DFT results

Within r²SCAN, a neutral Sb vacancy (site 3 of 3) in AgSn2Sb3 (space group Cc) (36-atom cell, from the pure elements) is found to have a defect formation energy of 1.0 eV. The (001) surface of Mn2Ge (space group I4/mmm) (18.4 Å film) was studied in r²SCAN, where its N(E) within ~0.2 eV of EF equals 0.584 states/eV per atom, its degree of spin polarisation around EF equals 25.09 % and its maximum local spin moment equals 3.146 μ_B. Bi3GaS3Te3 (space group Pm) was studied in MACE-MPA-0 (machine-learned potential) (remark: doubtful: it includes the strain energy of another functional's geometry), where its formation energy equals -0.3 eV/atom. P incorporated on the O sublattice (P_O) in LuSb2O4Cl (space group P4/mmm) (site fraction 1/16) was studied in HSE, where its M_tot per cell equals 1 μ_B and its maximum local spin moment equals 0.328 μ_B. K4LiCuAsSb (space group Cm) was studied in GGA-PBEsol, where its B0 equals 19 GPa. Within HSE, a neutral vacancy on the Ba sublattice (V_Ba) in BaAgSn (space group P4/nmm) (24-atom host supercell) is found to have a N(E) within ~0.4 eV of EF of 0.558 states/eV per atom. Within DD-RSH-CAM, a neutral Ca vacancy in CaP2N4 (space group Cc) (28-atom cell) (remark: doubtful: the moment doesn't fit the electron count, so bands are partly filled on this k-mesh) is found to have a calculated widest DOS gap near the Fermi level EF of 4.364 eV, a calculated HOMO-LUMO energy gap ΔEHL of 0.000 eV, a M_tot per cell of 1 μ_B and a maximum local spin moment of 0.342 μ_B. Within GAM, a neutral vacancy on the Ba sublattice (V_Ba) in LiBaBi (space group P4/nmm) (24-atom supercell, referenced to the pure elements) (remark: doubtful) is found to have a defect formation energy of 2.0 eV. Within GAM, CaMg11Pd (space group P-1) is found to have a N(E) within ~0.4 eV of EF of 0.492 states/eV per atom. Within r2SCAN+SOC, Fr3Cu2AgSb2 (space group C2/m) is found to have a formation energy of -0.3 eV/atom. Zr incorporated on the Nb sublattice (Zr_Nb) in TiNb2Sn (space group P42/mmc) (site fraction 1/16) was studied in GGA-PBEsol, where its N(E) within ~0.4 eV of EF equals 1.242 states/eV per atom. Mn incorporated on the Ta sublattice (Mn_Ta) (site 3 of 4) in Ta4V2C3 (space group P3m1) (site fraction 1/16) was studied in r²SCAN, where its ΔE_sub equals 1.4 eV. The (11-20) facet of AlB2-type chromium diboride (7.4 Å slab) was studied in GGA-PBEsol, where its work function Φ equals 5.6 eV. In experiments on CrB2 (P6/mmm), the work function is 3.2 eV (298 K). Within DFT-LDA, Sn substituting for Ge (site 7 of 7) in Ge7Si5C2 (space group R3m) (1 in 21) is found to have a N(E) within ~0.4 eV of EF of 0.091 states/eV per atom. Within HSE, the (1 1 0) facet of Zr2Ti2VN5 (space group I4mm) (4.4 Å slab) (remark: doubtful: it includes the strain energy of another functional's geometry) is found to have a γ_surf of 1.3 J m-2. The (1 0 0) facet of β-zirconium monosilicide (9.3 Å slab) was studied in AM05 (remark: doubtful: it includes the strain energy of another functional's geometry), where its γ_surf equals 2.6 J m-2. Within r²SCAN, Co3Se4 (space group C2/m) is found to have a B0 of 63 GPa. A neutral Ge vacancy in HfTiGe (space group P4/nmm) (24-atom cell, from the pure elements) was studied in HSE (remark: doubtful: it includes the strain energy of another functional's geometry), where its defect formation energy equals 4.3 eV. NaLi3H12Si8O24 (space group P1) was studied in GGA-PBEsol (remark: doubtful: the cell isn't fully relaxed), where its total (electronic + ionic) dielectric constant equals 6. Ti4TaRu3Al2 (space group P4mm) was studied in BEEF-vdW (remark: doubtful: it includes the strain energy of another functional's geometry), where its formation energy equals -0.5 eV/atom. Within PET-OMAD-S (machine-learned potential), Mg3Y2Sc (space group P4/mmm) is found to have a frequency of the lowest Γ-point optical mode (negative values denote imaginary frequencies) of 88.27 1/cm. Al incorporated on the Ge sublattice (Al_Ge) (site 6 of 8) in Ge4Si3 (space group Cm) (site fraction 1/24) was studied in r²SCAN, where its calculated widest DOS gap near the Fermi level EF equals 0.621 eV and its calculated HOMO-LUMO energy gap ΔEHL equals 0.000 eV. The (10-10) facet of Ca3Pd2Ga3Ge (space group P-62m) (6.3 Å slab) was studied in DFT-LDA, where its N(E) within ~0.2 eV of EF equals 0.327 states/eV per atom. Within rVV10, a neutral vacancy on the Te sublattice (V_Te) (site 1 of 2) in Sb3Te2S (space group P-3m1) (48-atom supercell, referenced to the pure elements) (remark: doubtful) is found to have a defect formation energy of 1.5 eV.